Simulation summary

optB88-vdW gives a (1 1 0)-oriented surface of AuZr2B2 (space group Cmmm) (slab thickness = 6.1 Å) an electronic density of states near the Fermi level (within about 0.2 eV) of 0.648 states/eV per atom.

MACE-MPA-0 (machine-learned potential) gives a (1 1 0)-oriented surface of Sc3Te2Se2 (space group C2/m) (slab thickness = 7.4 Å) a specific surface energy of 0.53 J m⁻².

r²SCAN+rVV10 gives a germanium-for-sulfur substitution (Ge_{S}) in zinc-blende beryllium monosulfide (space group F-43m) (1 of 27 replaced) a net μ_spin per cell of 2 Bohr magnetons and a maximum spin magnetic moment on a single atom of 0.460 Bohr magnetons.

r²SCAN+SOC gives a (1 0 0)-oriented surface of MoW4Nb (space group C2/m) (slab thickness = 7.8 Å) an electronic density of states near the Fermi level (within about 0.2 eV) of 0.768 states/eV per atom.

DFT-r2SCAN predicts that neutral interstitial carbon (C_{i}) in W2VSi6 (space group C222) (supercell size: 36 atoms) has a largest displacement magnitude among host-lattice atoms of 0.257 Å.

mBEEF gives Nb4Pb2SrBa2O15 (space group P3m1) (remark: doubtful) a harmonic mean of the directional hole effective masses of 1.939 mₑ.

DFT-PBEsol predicts that a (1 0 0)-oriented surface of In4PAs2Sb (space group I-42m) (slab thickness = 6.1 Å) has an E_vac − E_F of 4.97 eV.

N12 predicts that MgY3Rh8 (space group Cm) has an electronic density of states near the Fermi level (within about 0.4 eV) of 0.824 states/eV per atom.

r²SCAN+rVV10 gives Sn6Au3Ni2Co (space group C2/m) an electronic density of states near the Fermi level (within about 0.4 eV) of 0.455 states/eV per atom.

rVV10 predicts that the neutral bromine self-interstitial (Br_{i}) in ZrBr2I2 (space group C2/c) (supercell size: 30 atoms) has a net μ_spin per cell of 1 Bohr magnetons and a maximum spin magnetic moment on a single atom of 0.309 Bohr magnetons.

r²SCAN+SOC predicts that Ta2V3Rh (space group P63/mmc) has an electronic density of states near the Fermi level (within about 0.4 eV) of 0.903 states/eV per atom.

rVV10 gives a neutral Te-on-Sn antisite in SnGeTe3 (space group P-31m) (30-atom cell, from the pure elements) a formation energy E_f of 0.78 eV.

OFR2 predicts that neutral antisite vanadium on the germanium sublattice in V6Ge2P (space group P31m) (supercell size: 27 atoms) has an electronic density of states near the Fermi level (within about 0.4 eV) of 0.767 states/eV per atom.

DFT-PBEsol predicts that Pt4CaGe2 (space group P42/mnm) has a lowest optical phonon frequency at Γ (imaginary shown as negative) of 54.58 cm^-1.

r²SCAN+rVV10 gives CdI2-type titanium(IV) telluride an electronic density of states near the Fermi level (within about 0.4 eV) of 0.460 states/eV per atom.

DFT-HSE06 predicts that a neutral arsenic-site vacancy (V_{As}) (site 2 of 5) in Ga2In6P3As5 (space group P1) (supercell size: 32 atoms) (remark: doubtful) has a calculated maximum gap around the Fermi energy of 0.647 eV, a net μ_spin per cell of 0.000 Bohr magnetons and a maximum spin magnetic moment on a single atom of 0.000 Bohr magnetons.

DFT-HSE06 predicts that P substituting for Te (site 4 of 8) in Hg7ZnTe8 (space group Pm) (1 in 16) (remark: doubtful: it includes the strain energy of another functional's geometry) has a substitution energy of 1.39 eV.

DFT-r2SCAN gives a (1 0 0)-oriented surface of GaIrSc (space group Pnma) (slab thickness = 12.6 Å) an avg. NN distance r_NN of 2.559 Å, a slab thickness between the outermost nuclei of 11.91 Å and a min. internuclear distance of 2.473 Å.

DFT-r2SCAN gives a (10-10)-oriented surface of CrLiRb2I6 (space group P-3m1) (slab thickness = 20.5 Å) a specific surface energy of 0.08 J m⁻².

DFT-HSE06 predicts that the (010) surface of In5P4Sb (space group Cm) (6.4 Å film) has an electron affinity χ of 4.35 eV.

DFT-r2SCAN gives a (0 1 0)-oriented surface of SnPb4Se2Te3 (space group Cm) (slab thickness = 8.9 Å) an ionisation energy of 4.79 eV.

DFT-HSE06 gives a neutral Sn vacancy (site 3 of 3) in Sn5HgSe6 (space group C2/m) (36-atom cell) an electronic density of states near the Fermi level (within about 0.4 eV) of 0.258 states/eV per atom.

HISS predicts that a (1 1 0)-oriented surface of ZnCuHfMg (space group F-43m) (slab thickness = 9.0 Å) has an E_vac − E_F of 4.24 eV.

DFT-r2SCAN predicts that a (1 0 0)-oriented surface of In3Y4Mg (space group I4/mmm) (slab thickness = 10.5 Å) has a specific surface energy of 0.99 J m⁻².

rMS-RPBEl predicts that neutral antisite calcium on the tungsten sublattice (Ca_{W}) in W2CaB6 (space group Immm) (27 atoms per supercell, pure elements as reference) (remark: doubtful: it includes the strain energy of another functional's geometry) has a formation energy E_f of 4.21 eV.

HSE12s+SOC gives a sheet of HfPt3Se8 (space group C2/m) (2 layers) a calculated electronic band gap of 1.06 eV.

r²SCAN+D4 predicts that a neutral gold-site vacancy (V_{Au}) in AuLaOS (space group Cmme) (supercell size: 32 atoms) has a calculated maximum gap around the Fermi energy of 1.557 eV and a calculated gap between the highest occupied and lowest unoccupied levels of 0.000 eV.

optB86b-vdW predicts that a niobium-for-tellurium substitution (Nb_{Te}) (site 1 of 2) in AgYTe2O8 (space group I-4) (1 of 8 replaced) (remark: doubtful: it includes the strain energy of another functional's geometry) has a substitution energy of -5.97 eV.

DFT-r2SCAN predicts that Hf substituting for Ti (site 2 of 2) in TiTaRu2 (space group Cmmm) (1 in 6) has a unit cell dimension a of 6.260 Å, a b-axis lattice constant of 18.75 Å, a c of 3.121 Å, a mean distance between the dopant and its 8 nearest neighbours of 2.724 Å and a change in average atomic volume of 1.388 %.

DFT-PBEsol gives Cu2MoTi3 (space group P4/mmm) a K_0 of 152 GPa.

HSEsol+SOC predicts that Au2ScMgSi2 (space group P-6m2) has an electronic density of states near the Fermi level (within about 0.2 eV) of 0.258 states/eV per atom.

HISS+SOC gives a (11-20)-oriented surface of CaGeSeO6 (space group P312) (slab thickness = 9.8 Å) a calculated direct gap E_g,dir of 5.106 eV.